compound; space group; case; theory; remark; result; lab value
W3MoSi8; Cmmm; (010) surface, 11.7 Å film; DFT-PBEsol; -; surface energy 2.77 J/m2; -
As2Se3; P21/c; -; HSE06@PBE; -; theoretical band gap 1.57 eV; optical gap 2.0 eV (monoclinic, single crystal, 10 K, direct-transition fit to absorption edge)
Co₃Ni₂Si₁₀; C2/m; -; PET-OMat-S (machine-learned potential); -; energy of formation -0.44 eV/atom; -
ordered PtGe₀.₅Si₀.₅; Pmn2₁; -; DFT-r2SCAN; doubtful: it includes the strain energy of another functional's geometry; energy of formation -0.58 eV/atom; -
TiBiRu₂O₆; R3; -; DFT-PBE; -; net moment 0.09 μB/atom; -
In₃Te₄; R-3m; neutral vacant tellurium site (VTe) (6-fold site), 28-atom cell, Te-rich; PBE+D3(BJ); -; defect formation energy 1.69 eV; -
CdP₂SnS₆; R-3; nanosheet, 3 layers; DFT-r2SCAN; -; ionization energy 5.75 eV; -
HfSSe; P-3m1; neutral vacant selenium site (VSe), 24-atom cell, from the pure elements; PET-OMat-S+D3(BJ) (machine-learned potential); -; defect formation energy 3.48 eV; -